First-principles data

Within PBEsol at r²SCAN's lattice, a gallium atom occupying a silicon lattice site complexed with carbon on the silicon site in 4H-carborundum (4H polytype, charge -1, Cs symmetry, local vibrational mode: the highest of 4, mostly of atoms other than the defect's C, in a phonon gap) (remark: its lab check passed, but had no case like this) is found to have a harmonic wavenumber of 695 cm-1.